Task: estimate the rev-vdW-DF2//r2SCAN+rVV10 result for the reaction N-H* + RuCp2 → N-Ru(C5H5)* + CpH (RuCp2 = bis(cyclopentadienyl)ruthenium) at a full inhibitor layer of butanal (bound by butanal → C4H8O*; 0.9 per nm²) on a-Si₃N₄ with 4.3 NH₂/nm² and 4.3 NH/nm² (1.16 nm² periodic slab model) (remark: not checked against measurements; its edge-sharing tetrahedra may be unusually reactive; one patch of a glass that a learned potential made; the slab has a lower form).
Answer: transition-state energy (relative to the separated reactants) 1.63 eV, activation barrier (from the adsorbed state) 2.42 eV, shift of the transition-state energy by the inhibitor (inhibited less uninhibited surface, each at its best site) -0.09 eV, reaction energy (from the separated reactants to the adsorbed products) 0.91 eV and reaction energy (from the separated reactants to the separated products) 2.09 eV

Task: estimate the r2SCAN result for Sn replacing Al at the (211) twin in θ CuAl₂ (one solute per 0.74 nm² of boundary area) (remark: not checked against measurements).
Answer: Rice-Wang change in the work of separation per solute atom (negative if embrittling) (solute left where the cleavage finds it) -0.52 eV, change in the work of separation per area (solute left where the cleavage finds it) -0.11 J/m² and free-surface segregation energy from a substitutional site in bulk CuAl2 (negative if bound) (solute left where the cleavage finds it) -0.64 eV

Q: What does ωB97M-V//ωB97X-D3(BJ) give for the gas-phase dissociation Si(SiMe3)Cl3⁺ → Si(SiMe3)Cl2 + Cl⁺ (remark: not checked against measurements)?
A: The dissociation energy at 0 K is 8.78 eV.

Q: What does PBE0-D3(BJ) give for the gas-phase reaction Sr(iPr-amd)2 + H2O → Sr(OH)(iPr-amd) + HiPr-amd (iPr-amd: N,N'-diisopropylacetamidinato) (remark: not checked against measurements)?
A: The reaction enthalpy at 298 K is 38.0 kJ/mol and the reaction entropy at 298 K and 1 bar is 57 J/(mol K).

Task: estimate the DLPNO-CCSD(T)/CBS//B3LYP-D4 plus ωB97M-V/SMD solvation result for the aqueous oxidation of the Si-Si bond of SiH3-SiH3 (a cluster model of silicon) by H2O2 (1 M etchant, +3 explicit H2O, multi-step oxidation) (remark: this method missed its lab check).
Answer: Gibbs energy of the reactant complex relative to the separated reactants (25 °C) 28.9 kJ/mol, Gibbs energy of the first transition state relative to the separated reactants (Si-O forms and 2 H transfers, 25 °C) 120.9 kJ/mol, Gibbs energy of the intermediate relative to the separated reactants (adduct, 25 °C) 120.6 kJ/mol, Gibbs energy of the second transition state relative to the separated reactants (Si-O forms, Si-Si breaks, O-O breaks and H transfer, 25 °C) 143.1 kJ/mol and Gibbs energy of the product complex relative to the separated reactants (25 °C) -479.5 kJ/mol

Q: What does rev-vdW-DF2 give for solid Cu2(C8H17N2O)2 (C8H17N2O has SMILES COC(=NC(C)C)[N-]C(C)C) (molecular crystal in the P-1 structure, primitive cell of 4 formula units)?
A: The mean Cu-N bond length is 1.873 Å, the mean bridged Cu-Cu distance is 2.459 Å, the shortest intermolecular O-H contact is 2.34 Å, the shortest intermolecular C-H contact is 2.75 Å, the shortest intermolecular H-H contact is 2.23 Å and the shortest intermolecular Cu-C contact is 3.43 Å.

Task: estimate the DD-PBE0 on HSE06 geometries result for interstitial Ga (Gaᵢ) in indium gallium zinc oxide (P2/m) (Ga and Zn ordered in rows, charge +2, spin 1/2, about Cs symmetry, nucleus: In with 4 O at 2.07 to 2.12 Å, 2 Ga at 2.47 to 2.92 Å and 2 Zn at 2.89 Å, part of the defect and with the most spin) (remark: this charge is never the stable one; the isotropic part lacks core polarization).
Answer: isotropic ¹¹⁵In hyperfine coupling a 3632 MHz and axial ¹¹⁵In hyperfine coupling b (A∥ = a + 2b) 81.9 MHz

Q: What does PBEsol give for TiO₂ in its rutile form ((111)-oriented film strained by 50% of its lattice mismatch with WO₂, C2/c phase) (remark: not checked against measurements)?
A: The lowest zone-center optical phonon (24-atom cell, no LO-TO splitting) is 51 cm-1 and the highest zone-center optical phonon (24-atom cell, no LO-TO splitting) is 781 cm-1.

Task: estimate the HSE06 on r2SCAN+rVV10 geometries result for layered hexagonal phase of GaN with a scandium cation fraction of 12.5%, constrained to stay flat (unstressed, disorder represented by a single Ga₄₂Sc₆N₄₈ quasirandom cell) (remark: this method missed its lab check).
Answer: calculated band gap (counting any defect levels) 2.76 eV

Task: estimate the r2SCAN+rVV10 result for the etch step (*O)3Si(OH) + SF4(g) → (*O)3SiF + SF3(OH)(g) (SF4 replacing OH) on amorphous SiO₂ surface with 4.1 OH nm⁻² (initial d(Si–O) = 1.59, 1.61, 1.64, 1.65 Å at one Si site, 1.45 nm² supercell) (remark: one patch of a glass that a learned potential made; one site of one small amorphous model; the surface is metastable, as it has a lower form).
Answer: Si-F distance at the transition state (a bond that the reaction forms) 2.15 Å, O-S distance at the transition state (a bond that the reaction forms) 2.14 Å, F-S distance at the transition state (a bond that the reaction breaks) 2.46 Å, Si-O distance at the transition state (a bond that the reaction breaks) 1.71 Å and lower bound on the transition state's imaginary frequency 173 cm-1

Q: What does ωB97M-V with measured sublimation enthalpies and rev-vdW-DF2's formation energy of the solid give for the reaction 3 Ir(acac)3(g) + 5/3 Si3H8(g) → Ir3Si5(s) + 9/2 CH3CHCH2(g) + 9 CH2CO(g) + 9/2 C2H4(g) + 9/2 CO2(g) + 20/3 H2(g) (acac: acetylacetonate) (remark: this method missed its lab check)?
A: The reaction enthalpy at 298 K is 7.46 eV.

Q: What does r2SCAN+rVV10 give for monoclinic (P21/c) Hf0.5Zr0.5O2 with Ga on 6.25% of the cation sites and compensating vacancies on 1.56% of the O sites (clamped to the polar phase's (111) plane at +2% biaxial strain, in its own lowest orientation, one quasi-random Hf15Zr15Ga2O63 cell)?
A: The effective coordination number of Ga is 5.0, the mean bond length of Ga is 1.985 Å, the effective coordination number of Hf is 6.6, the mean bond length of Hf is 2.121 Å, the effective coordination number of Zr is 6.6 and the mean bond length of Zr is 2.132 Å.

Q: What does ωB97M-V//ωB97X-D3(BJ) give for the gas-phase reaction HfCpCl3 + cyclo[NHSiH2NHSiH2] → Hf(NHSiH2NHSiH2(cyclo[CHCHCHCHCH]))Cl3 (second reactant: a molecular model of a silazane ring of two Si; surface modeled: silicon nitride) (remark: another of the model's groups binds in the highest saddle, which may lie too low)?
A: The Eckart tunneling factor at the highest transition state (100 °C) is 1, the Eckart tunneling factor at the highest transition state (200 °C) is 1, the Eckart tunneling factor at the highest transition state (300 °C) is 1 and the Eckart tunneling factor at the highest transition state (400 °C) is 1.

Q: What does r2SCAN-D4//PBE0-D3(BJ) give for the gas-phase reaction cyclo[C(C(CH2)(CH3))CHCHC(CH3)CHCH] → cyclo[C(C(CH2)(CH3))CHCHC(CH2)CHCH] + H (remark: not checked against measurements)?
A: The reaction enthalpy at 298 K is 346.0 kJ/mol.

Task: estimate the ωB97M-V//ωB97X-D3(BJ) result for the gas-phase dissociation SnCl3(OAc)⁻ → SnCl3⁻ + OAc (remark: not checked against measurements).
Answer: dissociation energy at 0 K 1.84 eV

Task: estimate the ωB97M-V/SMD//B3LYP-D4 result for the aqueous SiF₃-OSi(OH)F₂ + HF₂⁻ reaction (Si–O cleavage, SiO₂ cluster model) (associative pathway, 3 additional explicit waters, etchant concentration 1 mol/L) (remark: this method missed its lab check).
Answer: gas-phase electronic part of the Gibbs energy barrier at 25 °C 75.7 kJ/mol, continuum solvation part of the Gibbs energy barrier at 25 °C -66.7 kJ/mol, zero-point part of the Gibbs energy barrier at 25 °C 2.0 kJ/mol, thermal enthalpy part of the Gibbs energy barrier at 25 °C -1.1 kJ/mol and entropic (-TΔS) part of the Gibbs energy barrier at 25 °C 3.3 kJ/mol

Q: What does r2SCAN give for interstitial B at the coherent twin boundary on (111) in Ru (Fm-3m)?
A: The Bader charge of B (on the lowest site in the fault) is -0.10 e, the distance from B to its nearest atom (on the lowest site in the fault) is 2.003 Å, the Bader charge of B (far from the fault) is -0.12 e, the distance from B to its nearest atom (far from the fault) is 2.045 Å and the relaxation volume (far from the fault) is 8.2 Å³.

Q: What does RPBE//rev-vdW-DF2 give for CHNH₂(ads) on CoAl(110) with Al/Co termination (remark: the same calculation in rev-vdW-DF2 missed its lab check; some starts fell apart, so it may be short-lived)?
A: The formation energy (against CH4(g), NH3(g) and H2(g)) is 1.71 eV.

Q: What does HSE06 give for the C-Si pair (C_N–Si_Al) in w-aluminium nitride (most stable configuration of each charge state) (remark: not checked against measurements)?
A: The change in formation energy at a hydrostatic volume change of -1.5% (charge 0) is 3 meV, the change in formation energy at a hydrostatic volume change of +1.5% (charge 0) is -3 meV, the change in formation energy at -2% biaxial strain in the (001) plane (charge 0) is 2 meV, the change in formation energy at +2% biaxial strain in the (001) plane (charge 0) is 1 meV, the change in formation energy at -1% strain under uniaxial stress along [100] in the most favourable orientation (charge 0) is -6 meV and the change in formation energy at +1% strain under uniaxial stress along [100] in the most favourable orientation (charge 0) is -3 meV.

Q: What does harmonic transition-state theory on RPBE//rev-vdW-DF2 give for the reaction SiCl3CH3* → CH3* + SiCl3* on Mo(110) (remark: the path may rise further; only an estimate, as no saddle converged; further bonds break past the saddle)?
A: The log10 of the backward rate constant in s⁻¹ (300 °C, per site at unit coverages) is -0.8 and the log10 of the reaction probability per collision from the gas (300 °C) is -9.6.

Task: estimate the PBEsol + transition-state theory with r2SCAN vibrations result for complex of one Ni atom on an Si site and one Si vacancy in trinickel silicide (Pm-3m) (remark: the same calculation in r2SCAN missed its lab check on diffusion in compounds; uses lower magnetic states in which it wasn't relaxed).
Answer: log10 of the defect's own diffusion coefficient in cm²/s at 300 °C -17.7

Task: estimate the LAK on r2SCAN geometries result for an O atom (bonded to 1 Ga and 3 Zn at 1.86 to 2.14 Å) in amorphous In-Ga-Zn oxide (In:Ga:Zn = 2:1:3) (defect-free, quenched sample 1) (remark: such values missed their lab check; a learned potential made the glass).
Answer: quadrupole coupling C_Q of ¹⁷O -3.24 MHz

Q: What does PBE0-D3(BJ) give for the gas-phase reaction SiMe3(NiPr2) → SiMe3(NHiPr) + propene (remark: not checked against measurements)?
A: The activation enthalpy at 298 K (one step) is 273.6 kJ/mol and the activation entropy at 298 K and 1 bar (one step) is -4 J/(mol K).

Q: What does a collision-limit estimate on PBE0-D3(BJ) give for the gas-phase reaction TaO(NMe2)3 → TaO(NMe2)2 + NMe2 (remark: not checked against measurements)?
A: The log10 of an upper bound on the high-pressure rate constant in s⁻¹ (200 °C) is -20.5, the log10 of an upper bound on the high-pressure rate constant in s⁻¹ (300 °C) is -13.4 and the log10 of an upper bound on the high-pressure rate constant in s⁻¹ (400 °C) is -8.5.

Q: What does transition-state theory on optB88-vdW//r2SCAN+rVV10 give for tricarbonyl(trimethylenemethane)ruthenium adsorbed on a full inhibitor layer of (dimethylamino)trimethylsilane (bound by SiMe3(NMe2) + H* → SiC3H9* + C2H7N; 2.8 per nm²) on OH-covered Cu₂O(100) (5.6 bridging OH per nm²), a model for native Cu oxide (1.43 nm² periodic slab, gas held at 10 Pa) (remark: not checked against measurements; with estimated vibrations)?
A: The log10 of the equilibrium fractional coverage by the intact molecule, ignoring reactions (250 °C) is -10.1.

Q: What does r2SCAN give for a freestanding 0.71-nm-thick (111)-oriented thin film of scandium trialuminide (Pm-3m) (thickness of 3 atomic planes)?
A: The density of states at the Fermi level is 0.456 states/(eV atom).

Q: What does r2SCAN+rVV10 give for NMe3 adsorbed on bare θ-TaN(0001), ending in Ta (coverage 1.12 per nm², intact) (remark: this method missed its lab check; the surface is metastable, as it has a lower form)?
A: The adsorption energy (negative if bound) is -1.38 eV.

Task: estimate the ωB97M-V/SMD//B3LYP-D4 result for the solution-phase reaction H₂O₂ + GeH(OH)₃ → H₂O + Ge(OH)₄ (solvent: water) (un-ionized molecules at 1 M in pure water, without explicit solvation) (remark: checked against only a few measurements).
Answer: Gibbs energy of reaction at 25 °C -372.4 kJ/mol and electronic energy of reaction -389.8 kJ/mol

Q: What does r2SCAN + T-matrix and Boltzmann transport give for O-site H (H_O) in monoclinic hafnium dioxide (threefold-coordinated O site, +1 charge state, free-carrier scattering neglected, defect concentration 1×10²⁰ cm⁻³, directionally averaged) (remark: this method missed its lab check on dopants that give free carriers; the defect's scattering is probably a little low; the host's anharmonic force constants fit less well than usual)?
A: The lattice thermal conductivity at 300 K (with only the defect's force-constant change) is 12.0 W/(m K).

Q: What does LAK on r2SCAN geometries give for a Zn atom (bonded to 4 O; 3.01 Å from the defect) at interstitial H (charge -1; as a hydroxyl; nearest metals Ga at 2.4 Å, Zn at 2.5 Å, Zn at 2.5 Å, Zn at 2.6 Å and Zn at 3.0 Å) in amorphous oxide of Ga and Zn in the atomic ratio 1:2 (remark: such values missed their lab check; a learned potential made the glass; it may ionize in a larger cell; metals trap two of the electrons, and in HSE06 such forms are almost never as stable as charge +1)?
A: The quadrupole coupling C_Q of ⁶⁷Zn is -9.0 MHz.

Task: estimate the harmonic transition-state theory on optB88-vdW//rev-vdW-DF2 result for the reaction Zr(cyclo[CCHCHCHCH])* → Zr* + cyclo[CCHCHCHCH]* on Si-terminated ZrSi2(021) (axes c < a < b) (remark: the same calculation in rev-vdW-DF2 missed its lab check on barriers).
Answer: log10 of the forward rate constant in s⁻¹ (200 °C) -10.5, log10 of the forward rate constant in s⁻¹ (300 °C) -6.3, log10 of the forward rate constant in s⁻¹ (400 °C) -3.3 and log10 of the backward rate constant in s⁻¹ (300 °C, per site at unit coverages) 2.7

Q: What does detailed balance with unit sticking on r2SCAN+rVV10//rev-vdW-DF2 give for Al(acac)I2 adsorbed on Al/Ni-terminated NiAl(110) (acac: acetylacetonate) (remark: the same calculation in rev-vdW-DF2 missed its lab check on binding energies)?
A: The log10 of the desorption rate constant in s⁻¹ (200 °C) is 6.4, the log10 of the desorption rate constant in s⁻¹ (300 °C) is 8.9 and the log10 of the desorption rate constant in s⁻¹ (400 °C) is 10.6.